{"formula": "IrNi5", "sg": "P-62m, No. 189", "xc": "v2-sregTM", "net moment [μB per atom]": 0.70}
{"formula": "ThCu2Sb2", "sg": "P-3m1, No. 164", "xc": "DFT-PBEsol", "energy of formation [eV per atom]": -0.38}